Task: estimate the r2SCAN result for LaS4Tl2Y (P2/m) (+1.6% biaxial strain in the (001) plane) (remark: without LO-TO splitting).
Answer: top optical phonon 261 cm-1

Q: What does MACE-MPA-0 (machine-learned potential) give for IrNi2Zn3Zr3 (P-62m)?
A: The bulk modulus is 136 GPa.

Q: What does HSE03 give for Rb3CuI2 (Immm)?
A: The lowest optical phonon at the zone centre (negative if imaginary) is 36.82 cm⁻¹.

Q: What does PBEsol give for ordered Cd0.5Zn0.5O (I-42d) (remark: without LO-TO splitting)?
A: The top optical phonon is 517 cm-1.

Task: estimate the HSE06 result for LuO6SbSn (P312).
Answer: calculated band gap 4.7 eV

Q: What does LDA give for As3I4PTe4 (P3m1) (+0.8% uniaxial strain along [1-100])?
A: The volume is 29 Å³/atom.

Task: estimate the r2SCAN result for B2MgS3Se (Cm).
Answer: calculated band gap 2.2 eV

Task: estimate the rVV10 result for WMo2STe5 (Cm).
Answer: hole mass (harmonic mean over directions) 1.299 m_e, shear modulus (Hill average) 24.34 GPa, Young's modulus (Hill average) 60.70 GPa, highest zone-centre vibration of the computed cell 338.5 cm⁻¹ and Poisson's ratio (Hill average) 0.247

Task: estimate the r2SCAN+D3(BJ) result for Al3O6Y (R3) (+2.25% uniaxial strain along [0001]).
Answer: volume 10 Å³/atom

Q: What does PBEsol give for Ca2O6SrTe (R-3)?
A: The energy of formation is -2.4 eV/atom.

Q: What does TM give for BaInPdZn (R3m) (remark: doubtful: it includes the strain energy of another functional's geometry)?
A: The energy of formation is -0.4 eV/atom.

Task: estimate the LDA result for CdPbSSe (R3m).
Answer: hole mass (harmonic mean over directions) 0.423 m_e

Q: What does MN12-L give for CuSr (R-3m) (-1% uniaxial strain along [0001])?
A: The density of states within about 0.2 eV of the Fermi level is 0.634 states/eV per atom and the mean Fermi velocity is 4.274 10⁵ m/s.

Task: estimate the PBEsol result for ordered Ta0.5Nb0.5As0.5Sb0.5 (Pmm2).
Answer: energy of formation -0.4 eV/atom

Q: What does vdW-DF-C09 give for AsIn2O8W (Cmmm)?
A: The density of states within about 0.4 eV of the Fermi level is 0.101 states/eV per atom.

Task: estimate the HSE06 result for YZn5 (P6/mmm).
Answer: density of states within about 0.2 eV of the Fermi level 0.297 states/eV per atom